Q: What does DD-r2SCANH give for Pb2H2Cl4 [No. 14]?
A: The calculated VBM–CBM gap is 2.03 eV.

Q: What does WC give for HfV [No. 221] (all spins aligned parallel)?
A: The DOS near EF (about ±0.4 eV) is 1.815 states/eV per atom, the near-EF spin polarization is -6.49 % and the maximum local spin moment is 1.062 Bohr magnetons.

Task: estimate the HSE06 result for RuTi2O6 [No. 149] (using the TaTi2O6 cell parameters).
Answer: maximum local spin moment 1.474 Bohr magnetons

Q: What does PBEsol give for Sn2Sb2Te3S2 [No. 8] (biaxially strained by -3% in the (100) plane)?
A: The volume is 28.1 Å^3/atom.

Task: estimate the SG4 result for CuIrI6 [No. 12] (remark: doubtful: it includes the strain energy of another functional's geometry).
Answer: enthalpy of formation -0.20 eV per atom

Task: estimate the r2SCAN result for Y2CoNi3Si4 [P-4m2].
Answer: calculated VBM–CBM gap 0.00 eV

Q: What does r2SCAN+rVV10 give for CdLa2MnO6 [No. 146] (R3-ordered, unlike-pair fraction 43%)?
A: The calculated VBM–CBM gap is 2.63 eV.

Task: estimate the HSE06 result for Ir2BiAsS2 [No. 4].
Answer: volume 17.8 Å^3/atom